First-principles data

At the detailed balance with unit sticking on rev-vdW-DF2 level, MoO2Cl adsorbed on Mo(110) (remark: this method missed its lab check on binding energies; some starts fell apart, so it may be short-lived) shows a lg(k_des/s⁻¹) at T = 200 °C of -39.2, a lg(k_des/s⁻¹) at T = 300 °C of -29.1 and a lg(k_des/s⁻¹) at T = 400 °C of -22.0.